Crystal	Space group	System	Functional	Remark	Result	measured
SnGe2O6	C222	at 5 GPa	GGA-PBE	-	volume 17.4 Å³/atom	-
Ir2CoPdSi8	R-3m	-	MACE-MPA-0 (machine-learned potential)	-	volume 15.1 Å³/atom	-
monoclinic Cr3Se4	C2/m	-	GGA-PBE	-	net magnetic moment 1.42 μB/atom	-
NbRu2Al	P4/mmm	+2.4% uniaxial deformation along [100]	GGA-PBE	-	lattice constant c 6.065 Å; density 8.944 g/cm³; mean distance to the nearest neighbour 2.680 Å; shortest distance from Nb to its first shell of neighbours 2.708 Å; longest distance from Nb to its first shell of neighbours 2.708 Å; mean transverse strain -0.650 %	-
NbW2Mo3	C2/m	+1.6% equibiaxial strain in (010)	PET-MAD-S 1.6 (machine-learned potential)	-	energy relative to the unstrained cell 8.497 meV/atom; mean in-plane stress, positive in tension 5.133 GPa	-
Bi2Te3	-	sheet, -0.5% biaxial strain in its plane	GGA-PBEsol	-	mean distance to the nearest neighbour 3.076 Å; height between the outermost atoms 7.546 Å; shortest distance from Te to its first shell of neighbours 3.039 Å; longest distance from Te to its first shell of neighbours 3.225 Å	-
Ge3Si	P-4m2	-0.75% uniaxial strain along [100]	GFN1-xTB (tight binding)	-	lowest optical phonon at the zone centre (negative if imaginary) 69.30 cm⁻¹	-
HfSnTe2Se2	C2	-	GGA-PBE	-	bulk modulus 8 GPa	-
PtPdNi2Si4	Pm	+2% equibiaxial strain in (001)	GGA-PBE	-	lattice constant a 5.520 Å; lattice constant b 3.542 Å; lattice constant c 5.755 Å; density 7.840 g/cm³; mean distance to the nearest neighbour 2.371 Å; shortest distance from Pd to its first shell of neighbours 2.373 Å	-
silicon carbide (SiC)	R-3m	-	GFN1-xTB (tight binding)	-	theoretical band gap 0.95 eV	SiC (hexagonal, P63mc): band gap = 2.86 eV (single crystal)
Sn6S5Se	Amm2	(001) biaxial strain, ε_∥ = -3%, ε_⊥ = 0	rev-vdW-DF2	doubtful	energy relative to the unstrained cell 19.04 meV/atom	-
Na5CoSO2	P4/mmm	-1.5% equibiaxial strain in (001)	vdW-DF-cx	-	largest spin moment on one atom 1.702 μB	-
ordered In0.75Al0.25	I4/mmm	-	GGA-PBE	-	density of states within about 0.2 eV of the Fermi level 0.412 states/eV per atom; mean Fermi velocity 12.10 10⁵ m/s	-
Sn3CGe2	I-4m2	-	LDA	without LO-TO splitting	highest zone-center phonon frequency 452 cm-1	-
W2MoN3	P-6m2	-1% equibiaxial strain in (0001)	GGA-PBEsol	-	lowest optical phonon at the zone centre (negative if imaginary) 88.92 cm⁻¹	-
ordered Ga0.5Al1.5S3	Cm	-	GGA-PBEsol	-	mean electron effective mass 0.46 m_e	-